Simulation summary

[rev-vdW-DF2] AlBrI3 on Al/Sc-terminated Al3Sc(111) (remark: some starts fell apart, so it may be short-lived): closest I(ads)–Sc(surf) contact = 3.09 Å, Al–Br bond length in the adsorbate = 2.27 Å, Al–I bond length in the adsorbate = 2.62 Å